Computed values

cobalt rhodium germanide (Co5Rh16Ge7) [P4/mmm] by r2SCAN → crystal density 10.28 g/cm^3, energy relative to the most stable decomposition products 58 meV/atom, cohesive energy of the solid 5.22 eV atom⁻¹, density of states at the Fermi level 0.45 per eV per atom
B20 CoSi [P213] by r2SCAN+rVV10 → crystal density 6.90 g/cm^3, energy relative to the most stable decomposition products -111 meV/atom, cohesive energy of the solid 5.41 eV atom⁻¹, density of states at the Fermi level 0.14 per eV per atom; vs observed: density 6.57 g/cm³
epsilon-iron monosilicide [P213] by r2SCAN → crystal density 6.35 g/cm^3, energy relative to the most stable decomposition products -18 meV/atom, cohesive energy of the solid 4.94 eV atom⁻¹, density of states at the Fermi level 0.33 per eV per atom; vs observed: density 6.09 g/cm³ (cubic, theoretical density)
lead lanthanum sulfide (PbLaS) [P4/nmm] by r2SCAN+rVV10 → crystal density 7.59 g/cm^3, energy relative to the most stable decomposition products 89 meV/atom, cohesive energy of the solid 5.04 eV atom⁻¹, density of states at the Fermi level 0.46 per eV per atom